According to r²SCAN, a Zn atom (bonded to 4 O; to 5 O without the defect; 3.57 Å from the defect) at an O vacancy (charge 0; the missing O was bonded to 3 In and 1 Zn; nearest metals Zn at 1.9 Å, In at 1.9 Å, In at 2.1 Å, In at 2.3 Å and Ga at 3.3 Å) in amorphous In-Ga-Zn oxide (In:Ga:Zn = 2:1:3) (remark: such values missed their lab check; a learned potential made the glass) has a nuclear quadrupole coupling constant C_Q of ⁶⁷Zn of 12.3 MHz and an asymmetry η_Q of the quadrupole coupling tensor of 0.46.